DFT results

| Compound | Case | Theory | Calculated direct gap E_g,dir [eV] |
|---|---|---|---|
| HfS2 (hafnium disulfide) | 2D sheet, +2% uniaxial strain along the shortest lattice vector, other dimensions fixed | HSEsol | 2.812 |